Simulation summary

- rutile tin dioxide (space group P42/mnm), (Zn_Sn–Sb_Sn) defect complex, charge +1, spin 1, about C1 symmetry, nucleus: Sn with 6 O at 2.00 to 2.14 Å, 2.14 Å from the atom with the most spin: DD-PBE0 on HSE06 geometries (remark: the isotropic part lacks core polarization) Fermi contact term of the ¹¹⁹Sn hyperfine interaction 71.3 MHz, axial component b of the tin-119 hyperfine tensor (A∥ = A_iso + 2b) 2.63 MHz